Within r2SCAN0, ZrHf₂SSe₅ (P3m1, trigonal) (-1.5% axial strain along [112̄0] at fixed cross-section) is found to have a theoretical band-gap energy of 1.76 eV.
Within PBEsol, ScZrMn₄ (F4̄3m, cubic) is found to have a volumetric mass density of 7.248 g/cm3, an average nearest-neighbor distance of 2.573 Å, a lattice parameter a of 6.884 Å and an average of the 16 shortest interatomic distances from the Sc site of 2.886 Å.
Within r²SCAN, YSc₂InN₄ (Pmm2, orthorhombic) (+1% (010) biaxial strain) is found to have a lattice parameter a of 3.324 Å, a lattice parameter b of 4.630 Å, a c-axis lattice parameter of 6.636 Å, a volumetric mass density of 5.686 g/cm3, an average nearest-neighbor distance of 2.290 Å and a shortest Sc–X distance (X in the first shell) of 2.267 Å.
Within HSE06, AgMgInSe3 (Cm) is found to have a theoretical band-gap energy of 1.21 eV.
Y₃Ir₂Pd (P4/mmm, tetragonal) was studied in r2SCAN+D3(BJ)-ATM (remark: doubtful), where its DOS within ~0.2 eV of EF equals 0.448 states/eV per atom.
Within r²SCAN, ordered GaP₀.₄As₀.₂Sb₀.₄ (R3m, rhombohedral) is found to have a volumetric mass density of 5.028 g/cm3, an average nearest-neighbor distance of 2.441 Å, a lattice parameter a of 4.081 Å, a c-axis lattice parameter of 50.09 Å and an average of the 4 shortest interatomic distances from the Ga site of 2.503 Å.
Within PBEsol, FeCoNi2 (P4/mmm) is found to have a theoretical band-gap energy of 0.00 eV.
Within MACE-MPA-0 (machine-learned potential), Ti₂N (P3̄m1, trigonal) ([112̄0], [11̄00] shear strain component = +1.2%) is found to have a lowest optical-branch frequency at the BZ center (negative for an imaginary mode) of 186.1 cm⁻¹.
La₄O₄TeS (Cmmm, orthorhombic) (+0.8% (100) biaxial strain) was studied in PBEsol, where its strain energy equals 1.188 meV atom⁻¹ and its mean in-plane normal stress in the tension-positive convention equals 1.149 GPa.
ScIn₂N₃ (P3m1, trigonal) (-1% (0001) biaxial strain) was studied in MGGAC, where its theoretical minimum direct band gap equals 1.203 eV.
In the lab, Cd (hcp, P63/mmc) at ambient pressure shows a resistivity of 6.83 μΩ cm (293 K). Within PBEsol, hcp Cd (P63/mmc) (at 3 GPa) is found to have a resistivity ρ at 300 K of 6.5 micro-ohm cm.
Ag₃NbSeTe₃ (R3m, rhombohedral) was studied in PBEsol, where its lowest optical-branch frequency at the BZ center (negative for an imaginary mode) equals 39.08 cm⁻¹, its mean electronic dielectric constant ε∞ equals 7.620 and its orientationally averaged refractive index in the long-wavelength limit equals 2.760.
Sn6SiC (P3m1) was studied in MS0, where its cell volume per atom equals 28.1 Å³ per atom.
Within PBEsol+D3(BJ), α-O (C2/m) (at 3 GPa) (remark: without LO-TO splitting) is found to have a highest-frequency Γ mode without LO–TO splitting of 1609 cm⁻¹.
Within r²SCAN, A15 V3Pt (Pm-3n) (-1.5% uniaxial strain along [110]) is found to have a lowest optical-branch frequency at the BZ center (negative for an imaginary mode) of 90.28 cm⁻¹.
IrO2 (P42/mnm) was studied in r²SCAN, where its DOS within ~0.2 eV of EF equals 0.479 states/eV per atom, its intraband plasma frequency ωp (isotropic average) equals 3.912 eV, its bare in-plane plasma frequency ωp,ab equals 4.223 eV, its ħω_p,c equals 3.200 eV, its direction-averaged resistivity scaling figure of merit (ρ0λ) equals 11.97 10⁻¹⁶ Ω m² and its product of resistivity and electron mean free path in the ab plane equals 10.70 10⁻¹⁶ Ω m².
Within r²SCAN, MoP₂ (C2/m, monoclinic) (-3% (001) biaxial strain) is found to have a lowest optical-branch frequency at the BZ center (negative for an imaginary mode) of 190.5 cm⁻¹.
BaCrNiAs₂ (I4̄m2, tetragonal) was studied in r²SCAN (remark: doubtful), where its cell volume per atom equals 21.1 Å³ per atom.
When Cu (Fm-3m) is measured, the longitudinal speed of sound is 4660 m/s (sheet, grade M-1, acoustic wave velocities) and the transverse speed of sound is 2325 m/s (298 K, annealed). When Cu (phase not stated) is measured, the Debye temperature is 343 K (limit as T approaches 0 K). 9R Cu was studied in r²SCAN, where its longitudinal wave velocity of the polycrystalline aggregate equals 5.103 km/s, its polycrystalline shear wave velocity equals 2.505 km/s and its θD from the mean sound velocity equals 371.2 K.
Nb6BiSb (Pm-3) was studied in HSEsol (remark: doubtful: it includes the strain energy of another functional's geometry), where its formation energy referenced to the Pm3̄n phases of Nb₃Sb and Nb₃Bi equals 3.345 meV atom⁻¹.
Y₄AgIn (P4/mmm, tetragonal) was studied in MACE-MPA-0 (machine-learned potential), where its cell volume per atom equals 28.3 Å³ per atom.
Ga₅PBi₂Sb₂ (R3m, rhombohedral) was studied in r²SCAN, where its cell volume per atom equals 28.3 Å³ per atom.
Ti₂V₂Mn (I4/mmm, tetragonal) was studied in HSE12s, where its theoretical band-gap energy equals 0.00 eV.
Cu₂Si (Immm, orthorhombic) was studied in HSE06, where its heat of formation equals 0.04 eV atom⁻¹.
Within GW (G0W0 from r2SCAN), K3AuC4N4 (R3c) is found to have a theoretical minimum direct band gap of 7.070 eV.
La₃Sb₂Se (P3̄m1, trigonal) was studied in WC, where its heat of formation equals -1.54 eV atom⁻¹.
Within TASK, LaAgCdSb₂ (P3m1, trigonal) is found to have an average electron effective mass of 0.38 m_0.
Ag₂CdGeTe₂Se₂ (C2, monoclinic) (-0.75% (100) biaxial strain) was studied in HSE06, where its cell volume per atom equals 29.3 Å³ per atom.
Within HSE06, marcasite FeS₂ is found to have a theoretical band-gap energy of 2.32 eV.
YZr2Ni2 (I4/mmm) was studied in MACE-MPA-0 (machine-learned potential) (remark: doubtful: it relaxed to a cell whose proportions differ from the given one's by over 8%), where its heat of formation equals -0.25 eV atom⁻¹.
Within WC, ordered MgBiAs₀.₅P₀.₅ (C2, monoclinic) (remark: doubtful: it includes the strain energy of another functional's geometry) is found to have a heat of formation of -0.18 eV atom⁻¹.
CSi₃ (P6̄m2, hexagonal) (+2.25% (0001) biaxial strain) was studied in r²SCAN, where its theoretical band-gap energy equals 0.00 eV.